Calculated properties

Q: What does r²SCAN give for Ta2Nb3W2 [C2/m]?
A: The C<sub>abs</sub>/V of a small sphere in water (400–700 nm) is 12 μm²/μm³ and the C<sub>abs</sub>/V of a small sphere in water (700–1350 nm) is 4.9 μm²/μm³.

Q: What does r²SCAN give for BaPtZn<sub>4</sub> [Pmma]?
A: The C<sub>abs</sub>/V of a small sphere in water (400–700 nm) is 24 μm²/μm³ and the C<sub>abs</sub>/V of a small sphere in water (700–1350 nm) is 5.0 μm²/μm³.

Task: estimate the r²SCAN+rVV10 result for La<sub>5</sub>GeS<sub>5</sub> [C2/m].
Answer: C<sub>abs</sub>/V of a small sphere in water (400–700 nm) 9.5 μm²/μm³ and C<sub>abs</sub>/V of a small sphere in water (700–1350 nm) 7.5 μm²/μm³

Task: estimate the r²SCAN result for Er<sub>4</sub>Co<sub>3</sub>Ga<sub>16</sub> [P4/mmm].
Answer: C<sub>abs</sub>/V of a small sphere in water (400–700 nm) 9.4 μm²/μm³ and C<sub>abs</sub>/V of a small sphere in water (700–1350 nm) 3.2 μm²/μm³